monoclinic Al3GaGe4Se4 (Pm, no. 6)
functional: HSE06+D3(BJ)
remark: doubtful: it includes the strain energy of another functional's geometry
formation energy referenced to the R-3m phases of GaGeSe and AlGeSe: -1.715 meV atom⁻¹

AlGa3Ge4Se4 (Pm)
functional: PBEsol+D3(BJ)
remark: doubtful: it includes the strain energy of another functional's geometry
formation energy referenced to the R-3m phases of GaGeSe and AlGeSe: -1.589 meV atom⁻¹